Simulation summary

When ordered CsEuP0.5As0.5 in P4mm is calculated with MACE-MPA-0 (machine-learned potential), the C44 is 4.94 GPa, the Hill-averaged Poisson ratio is 0.332, the longitudinal acoustic velocity (polycrystalline average) is 2.509 km/s, the shear sound speed (polycrystalline) is 1.259 km/s and the Debye temperature from elastic constants is 124.5 K. We ran rVV10 on Bi2CF2 in P-3m1 and found that its C44 is 40.65 GPa and its Hill-averaged Poisson ratio is 0.340. We ran PET-OMat-S (machine-learned potential) on Hf3B2 in P4/mbm (same cell size and shape as Ta3B2) and found that its C44 is 161.3 GPa, its Hill-averaged Poisson ratio is 0.304, its longitudinal acoustic velocity (polycrystalline average) is 5.218 km/s, its shear sound speed (polycrystalline) is 2.770 km/s and its Debye temperature from elastic constants is 394.8 K. We ran SevenNet-0 (machine-learned potential) on Ca2FeRh3 in R-3m (remark: not the ground state) and found that its C44 is 22.19 GPa, its maximum zone-centre phonon frequency ω_max of the modelled cell is 238.0 cm^-1, its Hill-averaged Poisson ratio is 0.365, its longitudinal acoustic velocity (polycrystalline average) is 4.290 km/s, its shear sound speed (polycrystalline) is 1.981 km/s and its Debye temperature from elastic constants is 255.0 K. When ZrCo5 in F-43m is calculated with PBEsol, the C44 is 90.49 GPa, the largest on-site spin moment is 1.669 Bohr magnetons, the Hill-averaged Poisson ratio is 0.325, the longitudinal acoustic velocity (polycrystalline average) is 6.013 km/s, the shear sound speed (polycrystalline) is 3.061 km/s and the Debye temperature from elastic constants is 444.6 K. When plutonium sesquioxide (Pu2O3) in P-3m1 is calculated with PBEsol, the C44 is 59.39 GPa, the Hill-averaged Poisson ratio is 0.358, the longitudinal acoustic velocity (polycrystalline average) is 4.131 km/s, the shear sound speed (polycrystalline) is 1.943 km/s and the Debye temperature from elastic constants is 270.1 K. We ran PET-OMat-S (machine-learned potential) on MnNiBa6 in P-31c (remark: not the ground state) and found that its C44 is 8.47 GPa, its Hill-averaged Poisson ratio is 0.197, its longitudinal acoustic velocity (polycrystalline average) is 2.424 km/s, its shear sound speed (polycrystalline) is 1.489 km/s and its Debye temperature from elastic constants is 132.8 K. When Sc4ZrLi5 in P4/mmm is calculated with PET-OMAD-S (machine-learned potential), the C44 is 28.31 GPa, the Hill-averaged Poisson ratio is 0.325, the longitudinal acoustic velocity (polycrystalline average) is 4.835 km/s, the shear sound speed (polycrystalline) is 2.463 km/s and the Debye temperature from elastic constants is 303.8 K. When ordered AlP0.75As0.25 in R3m is calculated with PET-OMat-S+D3(BJ) (machine-learned potential), the C44 is 39.09 GPa, the Hill-averaged Poisson ratio is 0.274, the H_V (empirical estimate) is 6.746 GPa, the longitudinal acoustic velocity (polycrystalline average) is 7.229 km/s, the shear sound speed (polycrystalline) is 4.034 km/s and the Debye temperature from elastic constants is 485.8 K. We ran PET-OMat-S (machine-learned potential) on ScVIr6 in P4/mmm and found that its C44 is 210.7 GPa, its Hill-averaged Poisson ratio is 0.256, its longitudinal acoustic velocity (polycrystalline average) is 5.162 km/s, its shear sound speed (polycrystalline) is 2.957 km/s and its Debye temperature from elastic constants is 399.0 K. We ran r2SCAN on Cu4Ni2PtCo in I4mm and found that its C44 is 92.56 GPa and its largest on-site spin moment is 2.117 Bohr magnetons. We ran r2SCAN on B2 RhGa in Pm-3m and found that its C44 is 79.55 GPa, its Hill-averaged Poisson ratio is 0.362, its longitudinal acoustic velocity (polycrystalline average) is 5.270 km/s, its shear sound speed (polycrystalline) is 2.451 km/s and its Debye temperature from elastic constants is 344.4 K. When TiPd7 in P-6m2 is calculated with PET-OMat-S (machine-learned potential), the C44 is 43.09 GPa, the Hill-averaged Poisson ratio is 0.360, the longitudinal acoustic velocity (polycrystalline average) is 4.746 km/s, the shear sound speed (polycrystalline) is 2.218 km/s and the Debye temperature from elastic constants is 299.9 K. When Hg2Cd5S7 in I-4m2 is calculated with SevenNet-0 (machine-learned potential), the C44 is 17.16 GPa, the Hill-averaged Poisson ratio is 0.401, the longitudinal acoustic velocity (polycrystalline average) is 3.455 km/s, the shear sound speed (polycrystalline) is 1.408 km/s and the Debye temperature from elastic constants is 159.1 K. When Ni2USi2 in P4/nmm is calculated with PET-OMat-S (machine-learned potential), the C44 is 86.22 GPa, the Hill-averaged Poisson ratio is 0.313, the longitudinal acoustic velocity (polycrystalline average) is 4.975 km/s, the shear sound speed (polycrystalline) is 2.595 km/s and the Debye temperature from elastic constants is 352.9 K. When GaAuS2 in P42/m is calculated with PET-OMat-S (machine-learned potential), the C44 is 3.62 GPa, the Hill-averaged Poisson ratio is 0.230, the longitudinal acoustic velocity (polycrystalline average) is 1.781 km/s, the shear sound speed (polycrystalline) is 1.055 km/s and the Debye temperature from elastic constants is 109.3 K.